According to PET-OMat-S (machine-learned potential), ReCrB2 [Amm2] (remark: without LO-TO splitting) has an ω_max(Γ) of 732 cm⁻¹. At the MACE-MPA-0 (machine-learned potential) level, BaCa3O4 [Cmmm] shows a cell volume per atom of 16.1 Å3/atom. At the PET-OMat-S (machine-learned potential) level, Pb3SSe2SnTe [Pmm2] (-1% uniaxial strain parallel to [100]) (remark: without LO-TO splitting) shows an ω_max(Γ) of 173 cm⁻¹. At the HSE06 level, C2GaSc4ZnZr2 [I4/mmm] shows a density of states within about 0.4 eV of the Fermi energy of 0.265 states/eV per atom, a Hill shear modulus of 100.0 GPa, a Young's modulus E in the Hill approximation of 234.4 GPa, a max. Γ phonon freq. (computed cell) of 582.0 cm⁻¹, a νH of 0.172 and an aggregate compressional wave velocity VP of 7.226 km s⁻¹.